r2SCAN meta-GGA run on BiSb₃SeTe₅, neutral Bi on the Te site (site 3 of 5) in a sheet, 20-atom cell, from the pure elements (remark: doubtful: it includes the strain energy of another functional's geometry) finished: defect formation energy = 1.40 eV
GGA-PBEsol run on HfPo (P63/mmc) finished: enthalpy of formation = -0.19 eV per atom
r2SCAN meta-GGA run on CdHg3ZnTe5 (Cm), neutral Hg vacancy (site 1 of 3), 30-atom cell finished: average outward displacement of the defect's nearest neighbors = -0.247 angstrom, displacement d_max of the most displaced host atom = 0.322 angstrom
PET-OMAD-S (machine-learned potential) run on Nb2WMo3 (Cmmm) (remark: without LO-TO splitting) finished: highest Γ-point phonon frequency = 256 cm^-1
SevenNet-0+D3(BJ) (machine-learned potential) run on Rb6Te5Se (P31m) (remark: doubtful: it relaxed to a cell whose proportions differ from the given one's by over 8%) finished: Hill-averaged shear modulus GH = 7.87 GPa, Hill Young's modulus EH = 20.41 GPa, maximum zone-centre phonon frequency ω_max of the modelled cell = 114.2 cm^-1, energy of mixing ΔE_mix (reference states: RbSe and RbTe, both in space group P6̄2m) = 1.172 meV atom⁻¹, Poisson's ratio νH in the Hill approximation = 0.296, polycrystalline longitudinal sound velocity = 2.614 km s⁻¹
DFT-LDA run on tetragonal Pu₂Rh₂In intermetallic (P4/mbm), (100) face, 3.7 Å film finished: density of electronic states g(E) within roughly 0.2 eV on either side of the Fermi level = 4.152 states/eV per atom, DOS spin polarization near EF = 85.39 %, highest spin moment of any atom = 4.747 μ_B
HSE06 hybrid DFT run on HfTi₂Te₆ (hafnium titanium telluride), Bi substituting for Ti in a sheet, 1 in 8 finished: vacuum work function = 5.07 eV
r²SCAN+rVV10 run on 1T-PtS2 (P-3m1), Sb substituting for S, 2.78% Sb finished: a = 3.574 angstrom, c-axis lattice parameter = 5.001 angstrom, mean distance between the dopant and its 3 nearest neighbours = 2.615 angstrom, ΔV_atom/V_atom = -1.230 %
GGA-PBEsol run on tetragonal BaMgGa intermetallic (P4/nmm), Sn substituting for Ga, 1 in 8 finished: ΔE_sub = -0.81 eV
r2SCAN meta-GGA run on Zr6NbMoC8 (C2/m), S substituting for C (site 2 of 4), 1 in 24 finished: a = 5.710 angstrom, lattice constant b = 3.297 angstrom, mean distance between the dopant and its 6 nearest neighbours = 2.519 angstrom
mBEEF run on tetragonal YMnFeSi₂ (yttrium manganese iron silicide) (I4̄m2) finished: computed band gap = 0.00 eV
r2SCAN meta-GGA run on tetragonal ordered Mg₀.₂₅Cd₀.₂₅Zn₀.₅O (P4̄2m), Bi substituting for Mg, 1 in 4 finished: ΔE_sub = 5.00 eV
r²SCAN+D4 run on tetragonal Ga₂CuAsSe₂ (I4̄m2), Cl substituting for Se, 1 in 10 finished: ΔE_sub = 0.95 eV
HSE12s run on Sc2PdCu2 (P4/mbm), Nb substituting for Sc, 1 in 12 finished: density of electronic states g(E) within roughly 0.4 eV on either side of the Fermi level = 0.629 states/eV per atom
r2SCAN meta-GGA run on monoclinic ordered Mg₀.₂₅Cd₀.₇₅S₀.₇₅Se₀.₂₅ (Pm) finished: a = 6.773 angstrom, lattice constant b = 4.169 angstrom, c-axis lattice parameter = 7.225 angstrom
r²SCAN+D3(BJ) run on orthorhombic Ag₃ClF₅ (Imm2) finished: mean bond length at the Cl site for 2-fold coordination = 2.360 angstrom